Simulation summary

Ba<sub>2</sub>CrReO<sub>6</sub> in Fm-3m
functional: PBE+U
remark: doubtful
calculated E<sub>g</sub>: 0.00 eV

SrCaRu<sub>2</sub>O<sub>6</sub> in P4/mmm
functional: revPBE
near-E<sub>F</sub> spin polarization: 2.94 %

ZrWO5 in I4mm
functional: DFT-PBE
remark: doubtful
harmonic average of the effective mass of holes over crystal directions: 1.629 m_e

Ga<sub>2</sub>AlAs<sub>3</sub> in P3m1
functional: DFT (LDA)
wavenumber of the lowest-lying optical phonon at the Brillouin zone centre (negative if imaginary): 58.46 cm-1

GaAlSb2 in P-4m2
functional: DFT (r2SCAN)
harmonic average of the effective mass of holes over crystal directions: 0.129 m_e

Li4BaSe2I2 in P4/mmm
functional: DFT-PBEsol
elastic-constant Debye temperature T<sub>D</sub>: 175.4 K

IrPt<sub>2</sub>NiSi<sub>4</sub> in Pm
functional: DFT (LDA)
smallest first-neighbour distance of nickel: 2.332 Å
maximum first-shell bond length around nickel: 2.857 Å

K<sub>2</sub>WTlF<sub>6</sub> in Fm-3m
functional: PET-MAD-S 1.6 (machine-learned potential)
wavenumber of the lowest-lying optical phonon at the Brillouin zone centre (negative if imaginary): -120.3 cm-1

NaFeO<sub>2</sub> in C2/m
functional: DFT-PBE
length of lattice vector a: 5.374 Å
unit cell dimension b: 3.013 Å
lattice constant c: 5.664 Å
density: 4.237 g/cm3
⟨d<sub>NN</sub>⟩: 2.129 Å
interaxial angle β in the conventional cell: 108.7 degrees
lab value: NaFeO2 (phase not stated): density = 4.05 g/cm³

CdZn9 in Amm2, at 7.5 GPa
functional: PET-MAD-S 1.6 (machine-learned potential)
mean atomic volume: 13.8 Å³ per atom

ScYAl<sub>2</sub>O<sub>6</sub> in P-3m1, -3% (0001) biaxial strain, out-of-plane dimension fixed
functional: DFT-PBE
remark: doubtful
electron effective mass m*: 1.19 m_e

In<sub>4</sub>Al<sub>2</sub>N<sub>3</sub>Sb<sub>3</sub> in P3m1
functional: hybrid DFT (HSE06)
calculated E<sub>g</sub>: 0.00 eV

HfSi2O6 in C222
functional: DFT-PBEsol
remark: doubtful
harmonic average of the effective mass of holes over crystal directions: 2.193 m_e

HfNb5N6 in P-6m2, +2.4% uniaxial strain along [11-20]
functional: optB86b-vdW
density of states within about 0.4 eV of the Fermi energy: 0.255 states/eV per atom

ordered Sn<sub>0.5</sub>Si<sub>0.5</sub>O<sub>2</sub> in Cmmm, sheared by +2.25% between the [100] and [010] axes
functional: HSE06@PBE
calculated minimum direct energy gap: 4.045 eV

Pb<sub>3</sub>CGe<sub>2</sub> in Cm
functional: DFT-PBEsol
mean atomic volume: 26.9 Å³ per atom